(110)-oriented tetragonal NiAsO4 surface (I4_1md), 13.2 Å slab by HISS -> maximum atom-resolved spin moment 1.132 Bohr magnetons
(110)-oriented cubic CmO2 surface (Fm-3m), 9.5 Å slab by r2SCAN meta-GGA -> maximum atom-resolved spin moment 6.023 Bohr magnetons
rhombohedral MnCr2TiSe6 (R3) by r2SCAN meta-GGA -> maximum atom-resolved spin moment 4.221 Bohr magnetons
trigonal CrSeBr (P3m1), two-dimensional structure, 2L by rVV10 -> maximum atom-resolved spin moment 3.020 Bohr magnetons, magnetocrystalline anisotropy energy (positive for an easy axis) -0.015 meV atom⁻¹, magnetocrystalline anisotropy constant times film thickness, K·t (positive for an easy axis) -0.121 mJ/m², orbital magnetic moment of the most magnetic element 0.003 Bohr magnetons
triclinic MnI4 (P-1) by B1WC -> maximum atom-resolved spin moment 3.777 Bohr magnetons
SmScO3 (Pnma) by MGGAC -> maximum atom-resolved spin moment 4.867 Bohr magnetons
monoclinic K6Cd6OCl17 (C2) by r2SCAN meta-GGA -> maximum atom-resolved spin moment 0.744 Bohr magnetons
trigonal Rb2PuCl6 (P-3m1) by r2SCAN meta-GGA -> maximum atom-resolved spin moment 4.325 Bohr magnetons
orthorhombic ErSCl (Pmmn), two-dimensional structure, 2L by r2SCAN+D3(BJ) -> maximum atom-resolved spin moment 2.898 Bohr magnetons
monoclinic Mo2VSe5Te (Cm), two-dimensional structure, thickness 1 layer by r2SCAN meta-GGA -> maximum atom-resolved spin moment 0.933 Bohr magnetons
(001)-oriented tetragonal TaTi2O6 surface (P4_2/mnm), 4.5 Å slab by HSEsol -> maximum atom-resolved spin moment 0.367 Bohr magnetons
Cd2CuP2O8 (P-1), (001) surface, 13.0 Å film by HSE06 hybrid DFT -> maximum atom-resolved spin moment 0.769 Bohr magnetons